First-principles data

Crystal  Symmetry  Case  Functional  Remark  Result
4H-CSi  -  $\mathrm{H_{i}}$–$\mathrm{O_{i}}$ center, 4H polytype, charge 0, spin 1/2, about C1 symmetry, nucleus: C with 4 Si at 1.89 Å, 3.62 Å from the atom with the most spin  r2SCAN on HSE06 geometries  this charge is never the stable one; in a test radical the isotropic part was over 25% off the all-electron value  ¹³C isotropic hyperfine parameter a$_{iso}$ 29.4 MHz; ¹³C anisotropic hyperfine parameter b (A∥ = a + 2b) 0.17 MHz
C  Fd-3m  O on C's site next to a vacancy of C, charge -2, spin 1, about Cs symmetry, nucleus: C with 4 C at 1.54 to 1.55 Å, 2.43 Å from the atom with the most spin, mean of 2 alike  DD-PBE0 on HSE06 geometries  -  ¹³C isotropic hyperfine parameter a$_{iso}$ 15.6 MHz; ¹³C anisotropic hyperfine parameter b (A∥ = a + 2b) 1.93 MHz; spin density integrated over the atom's Voronoi cell 0.030 electrons